Simulation summary

cubic K2SiF6 (110) on top of cubic Ge (110) by r2SCAN+rVV10 -> work per unit area to separate the interface into two free surfaces 0.210 J/m^2, minimum atom–atom distance between film and substrate 2.69 Å, interface dipole potential -0.466 eV
VTe2 contact to monolayer MoSSe (S side down) by r2SCAN+rVV10 with HSE06 band edges (remark: this method failed a lab check: a barrier's change between two contacts, against spectra) -> E_c − E_F at the interface 0.548 eV, E_F − E_v at the interface 1.40 eV